* orthorhombic ordered W₀.₇₅Mo₀.₂₅Si₂ in Cmmm, Ga-for-Si substitution (next to 1 Mo, 5 Si and 4 W), 1/24 substitution: r²SCAN N(E) within ~0.4 eV of E_F 0.136 states/eV per atom
* hexagonal WSiC₂ in P6₃mc, Ga-for-Si substitution, 25% Ga doping: GGA-PBE N(E) within ~0.4 eV of E_F 0.424 states/eV per atom
* WMo2 in C2/m, Pb substituting for Mo (next to 4 Mo and 4 W), 1 in 24: GGA-PBEsol N(E) within ~0.4 eV of E_F 0.574 states/eV per atom
* hexagonal AuCuSn₂ in P-6m2, neutral vacancy on the Au sublattice, periodic cell with 32 atoms: GGA-PBEsol (remark: doubtful) N(E) within ~0.4 eV of E_F 0.353 states/eV per atom
* hexagonal NbW₂MoS₈ in P-6m2: r²SCAN+rVV10 (remark: doubtful) N(E) within ~0.4 eV of E_F 0.182 states/eV per atom
* hexagonal ZrN (zirconium nitride) in P6₃/mmc, Ti-for-Zr substitution, 1/18 substitution: r²SCAN N(E) within ~0.4 eV of E_F 0.271 states/eV per atom
* hexagonal MoN (molybdenum mononitride) in P6₃/mmc: DFT-LDA N(E) within ~0.4 eV of E_F 0.446 states/eV per atom
* trigonal Si₃CGe₂ in P3m1: revPBE N(E) within ~0.4 eV of E_F 0.134 states/eV per atom